According to PBEsol, trigonal CaSi<sub>2</sub>Ge<sub>2</sub> (No. 164) has a resistivity ρ at 300 K of 20.0 μΩ cm. Experiment gives unstrained TiC (cubic (A1), Fm-3m) a resistivity of 68 μΩ cm. According to PBEsol, cubic TiC ((001) plane strained biaxially by -0.8%) has a resistivity ρ at 300 K of 11.8 μΩ cm. According to r2SCAN, AlB2-type LuB2 (P6/mmm) has a resistivity ρ at 300 K of 10.2 μΩ cm. As measured, unstrained Pd (Fm-3m) has a resistivity of 10.8 μΩ cm (bulk value). According to r2SCAN, face-centered cubic Pd ((001) plane strained biaxially by +0.75%) has a resistivity ρ at 300 K of 9.8 μΩ cm. According to PBEsol, orthorhombic BaSi (No. 63) (remark: doubtful) has a resistivity ρ at 300 K of 62.1 μΩ cm. At the PBEsol level, L12 Co<sub>3</sub>Ta (uniaxial [001] strain of +2%) shows a resistivity ρ at 300 K of 12.4 μΩ cm. Experiment gives Ta (Im-3m) at ambient pressure a resistivity of 12.45 μΩ cm (293 K). At the PBEsol level, bcc Ta (at 1.5 GPa) shows a resistivity ρ at 300 K of 12.1 μΩ cm. According to PBEsol, trigonal NbTaC (No. 156) has a resistivity ρ at 300 K of 21.1 μΩ cm. According to PBEsol, orthorhombic SnCa (No. 63) has a resistivity ρ at 300 K of 40.3 μΩ cm. According to PBEsol, tetragonal AlMoTaTi (No. 99) has a resistivity ρ at 300 K of 30.3 μΩ cm. When NbC (Fm-3m) is measured, the resistivity is 34 μΩ cm (NaCl type). At the PBEsol level, rocksalt NbC shows a resistivity ρ at 300 K of 18.0 μΩ cm. At the PBEsol level, B2 ZrRu (Pm-3m) (-3% biaxial strain in the (001) plane) shows a resistivity ρ at 300 K of 6.8 μΩ cm.